{"formula": "SnTi3Hf2", "sg": "No. 69", "xc": "r2SCAN", "nearest neighbours (Ti–Ti) [Å]": 2.67, "nearest neighbours (Ti–Sn) [Å]": 2.79, "nearest neighbours (Hf–Hf) [Å]": 2.92}
{"formula": "ZnAu6Ca5", "sg": "No. 71", "xc": "r2SCAN", "nearest neighbours (Au–Zn) [Å]": 2.76, "nearest neighbours (Ca–Au) [Å]": 2.98}